Within r2SCAN, diffusion of the interstitial B along the (103)[010] symmetric tilt grain boundary in C11b MoSi2 (remark: not checked against measurements) is found to have an energy change on moving the defect from bulk MoSi₂ to the boundary (negative if energetically favourable) of -0.51 eV.

Within PBEsol, diffusion of the interstitial H along the coincidence interface of tetragonal MoSi2(110) with β-Si3N4(0001) (matched at 3:1 surface cells, rotated by 29.9°, Si3N4 strained by 3.1% and 2.8%) (remark: the same calculation in r2SCAN missed its lab check; an idealized interface; some host atoms leave their sites in the lowest form) is found to have an energy change on moving the defect from bulk MoSi₂ to the boundary (negative if energetically favourable) of -1.79 eV.